DFT results

SiH2Cl adsorbed on a silicon-terminated Mo3Si(110) slab precovered with 8.9 chlorine atoms per nm², cell cross-section 1.35 nm^2 / r2SCAN+rVV10//rev-vdW-DF2 (remark: the same calculation in rev-vdW-DF2 missed its lab check on clean surfaces) / ΔE_form with SiH4, HCl and H2 gases as the energy reference: -0.07 eV / shift in adsorption energy vs. the clean surface (positive if weaker): 1.94 eV
Ga-vacancy defect near the interface of a pseudomorphically strained Al0.25Ga0.75N epilayer on GaN(0001), 1.6 Å into the GaN from interface 2, the N face, (000-1), of GaN against Al0.25Ga0.75N, at a site bonded to 4 N, Fermi level at the VBM of GaN, against α-Ga / hybrid DFT (HSE06) (remark: one site in one model; a broken-symmetry spin state; a hybrid's energy for a metal is a doubtful reference; not checked against measurements) / defect formation energy E_f for q = +1: 7.18 eV
interstitial O in amorphous Ga-Zn oxide (Ga:Zn = 5:1), at a site where it rests at charge 0 as a peroxide ion, with O bonded to Ga at 1.92 Å, Ga at 2.02 Å, and O bonded to Zn at 1.99 Å, Ga at 2.05 Å, Fermi level at the conduction band minimum, against ½O2 / DFT (r2SCAN) (remark: a learned potential made the glass; not checked against measurements, and a related check on crystals missed; a single hole may be bound too weakly; one site in one model) / E^f (q = -1): -0.35 eV
Ni(CH3C(CH2)CH3)/NiAl(100) (Al-terminated) / rev-vdW-DF2 (remark: this method missed its lab check) / reaction energy of formation from solid nickel, gaseous CH4 and gaseous H2: 1.50 eV
CH2 adsorbed on Ru(0001) precovered with 2.9 PF3 per nm², 1.02 nm² cell / optB88-vdW//rev-vdW-DF2 (remark: the same calculation in rev-vdW-DF2 missed its lab check on clean surfaces) / E_form using CH4 gas and H2 gas as references: 0.53 eV / shift in adsorption energy vs. the clean surface (positive if weaker): 0.03 eV
Zr(CH3)Cp2 adsorbed on Al-terminated D023-ZrAl3(110) / rev-vdW-DF2 (remark: this method missed its lab check) / reaction energy of formation from solid zirconium, gaseous CH4 and gaseous H2: 9.05 eV
an O vacancy holding one H in amorphous In-Sn oxide (In:Sn = 1:1), mean over sites, Fermi level at the conduction band minimum, against ½O2 and ½H2 / DD-PBE0 (remark: a learned potential made the glass; not checked against measurements; some of its traps are shallow in r2SCAN, and may ionise in a larger cell; at some sites another trap is over 1 eV lower) / E^f (q = -1): 4.23 eV
RuH(PF3)3 adsorbed on RuAl(110) exposing both Al and Ru atoms / optB88-vdW//rev-vdW-DF2 (remark: the same calculation in rev-vdW-DF2 missed its lab check; some starts fell apart, so it may be short-lived) / formation energy taking Ru(s), HF(g), PH3(g) and H2(g) as the reference states: -8.32 eV
interstitial Si near the interface of HfO2/SiO2 on Si(001), 2.6 Å into the amorphous SiO2 from interface 1, the upper (001) face of Si against SiO2, bonded to 2 O at charge +2, bonded to 1 O + 2 Si at charge -2, Fermi level at the VBM of Si, against Si / DFT (r2SCAN) (remark: one site in one model; includes a wider rearrangement of the stack; the defect moves or rebonds away from this site; not converged with the cell's size; not checked against measurements) / defect formation energy E_f for q = -2: 3.84 eV
CH2C(C)CH adsorbed on Al/Cu-terminated θ-CuAl2(101) / RPBE//rev-vdW-DF2 (remark: the same calculation in rev-vdW-DF2 missed its lab check) / E_form using CH4 gas and H2 gas as references: 6.58 eV
Ir(cyclo[C(CH2CH2)CHCHCHCH])(cod) adsorbed on Ir(100), cod: 1,5-cyclooctadiene / optB88-vdW//rev-vdW-DF2 (remark: the same calculation in rev-vdW-DF2 missed its lab check; an adsorbate's ring lies on the surface, and has nearly left its metal) / reaction energy of formation from solid iridium, gaseous CH4 and gaseous H2: 10.97 eV
N on O's site near the interface of Al2O3 on Al0.25Ga0.75N(0001), 1.0 Å into the amorphous Al2O3 from interface 1, the Ga face, (0001), of Al0.25Ga0.75N against Al2O3, at a site bonded to 2 Al + 1 Ga, Fermi level at the VBM of Al0.25Ga0.75N, against N2 molecules and O2 molecules / hybrid DFT (HSE06) (remark: one site in one model; a nearby site is lower; a lower state of another sort isn't counted; includes a wider rearrangement of the stack; not converged with the cell's size; not checked against measurements) / defect formation energy E_f for q = +3: 1.66 eV
oxygen vacancy near the Al2SiO5/GaN(0001) interface, 3.3 Å into the amorphous Al2SiO5 from interface 1, the Ga face, (0001), of GaN against Al2SiO5, at a site bonded to 2 Al + 1 Si, Fermi level at the VBM of GaN, against O2 molecules / HISS (remark: one site in one model; includes a wider rearrangement of the stack; not converged with the cell's size; a lower structure may be missing; not checked against measurements) / defect formation energy E_f for q = +2: -0.45 eV
near-interfacial V_O in an amorphous La2O3/SiO2 bilayer, both layers amorphous, depth 3.1 Å in a-La2O3 from interface 1, site with 4 La bonds, Fermi level at the a-La2O3 valence-band maximum, referenced to O2 molecules / HISS (remark: one site in one model; not checked against measurements) / defect formation energy E_f for q = +1: 1.45 eV / defect formation energy E_f for q = 0: 6.10 eV
AlHCp adsorbed on Al-terminated Ni2Al3(10-11) / r2SCAN+rVV10//rev-vdW-DF2 (remark: the same calculation in rev-vdW-DF2 missed its lab check) / reaction energy of formation from solid aluminum, gaseous CH4 and gaseous H2: 5.33 eV
hydrogen interstitial near the interface between orthorhombic HfO2(100) and amorphous SiO2, 1.0 Å into the amorphous SiO2 from interface 2, bonded to 1 O at charge +1, bonded to 1 Hf + 1 Si at charge -1, Fermi level at the VBM of orthorhombic HfO2, against H2 molecules / hybrid DFT (HSE06) (remark: one site in one model; the H stays a proton, with its electrons on the stack's own atoms; not checked against measurements) / defect formation energy E_f for q = 0: 1.07 eV
adsorbed Al(CH3)2 on RhAl(110) (mixed Al/Rh termination, CH3 precoverage 7.9 nm⁻²), cell cross-section 1.01 nm^2 / rev-vdW-DF2 (remark: this method missed its lab check on clean surfaces) / reaction energy of formation from solid aluminum, gaseous CH4 and gaseous H2: 1.15 eV / shift in adsorption energy vs. the clean surface (positive if weaker): 1.27 eV
SiFI2 adsorbed on Si-terminated HfSi(210) (axes b < c < a) / RPBE//rev-vdW-DF2 (remark: the same calculation in rev-vdW-DF2 missed its lab check) / formation energy relative to HF(g), SiH4(g), HI(g) and H2(g): -3.52 eV
Cl interstitial in amorphous Ga2O3, site where it sits as a chloride ion in charge state -1, Cl bonded to two Ga atoms at 2.37 and 2.46 Å, E_F at the CBM, relative to ½Cl2 / hybrid DFT (HSE06) (remark: a learned potential made the glass; not checked against measurements; one site in one model; includes a lasting rearrangement of the glass) / E^f (q = -1): -1.36 eV
In on Al's site near the interface of amorphous Al2O3 on bixbyite In2O3(001), 5.7 Å into the amorphous Al2O3 from interface 1, at a site bonded to 6 O, Fermi level at the VBM of bixbyite In2O3, against tetragonal In and fcc Al / DFT (r2SCAN) (remark: one site in one model; not checked against measurements) / defect formation energy E_f for q = 0: 5.06 eV
Pt(CH3C(O)CHC(CH2)O)(acac) adsorbed on Pt(111), acac: acetylacetonate / rev-vdW-DF2 (remark: this method missed its lab check) / formation energy taking Pt(s), CH4(g), H2O(g) and H2(g) as the reference states: 9.89 eV
Hf(CH3O)(MeCp)2(CH2) adsorbed on Hf/N-terminated HfN(100) / RPBE//rev-vdW-DF2 (remark: the same calculation in rev-vdW-DF2 missed its lab check) / formation energy taking Hf(s), CH4(g), H2O(g) and H2(g) as the reference states: 14.13 eV
CH3C(O)CHC(CH2)O adsorbate on Al/Cu-terminated η2-CuAl(001) slab (axes b < c < a) / optB88-vdW//rev-vdW-DF2 (remark: the same calculation in rev-vdW-DF2 missed its lab check) / ΔE_form with CH4, H2O and H2 gases as the energy reference: 2.36 eV
CH2CHCH adsorbed on the Rh (100) facet / rev-vdW-DF2 (remark: this method missed its lab check) / E_form using CH4 gas and H2 gas as references: 1.89 eV